Computed values

Pd₁₃Si₂ [P-1], As dopant on a Si site, 1/4 substitution
functional: HSE06
substitution energy E_sub: 0.9 eV

B-Ta₂O₅, In dopant on a Ta site, 1/8 substitution
functional: MS1
remark: doubtful: it includes the strain energy of another functional's geometry
substitution energy E_sub: 8.2 eV